Simulation summary

Q: What does PBEsol give for ZnO (space group Pm-3m)?
A: The density of states N(E) averaged over approximately E_F ± 0.2 eV is 0.254 states/eV per atom and the mean Fermi velocity ⟨v_F⟩ is 1.477 10⁵ m/s.